DFT results

compound	system	theory	normal translational energy E$_n$ of F at time 6.88 fs [eV]	normal translational energy E$_n$ of F at time 15.17 fs [eV]	normal translational energy E$_n$ of F at time 24.17 fs [eV]	normal translational energy E$_n$ of F at time 36.17 fs [eV]	normal translational energy E$_n$ of F at time 51.17 fs [eV]
hydrogen-terminated silicon (111) surface (one H per topmost atom) after replacing 0.9 hydrogen atoms per square nanometer with fluorine	recoil ejection of F from the surface, 1.15 nm² slab at 0 K, outermost F with 1 bond to substrate Si, launched at 6.639 eV along the outward normal, single run	r²SCAN molecular dynamics	5.00	3.19	2.06	1.37	1.04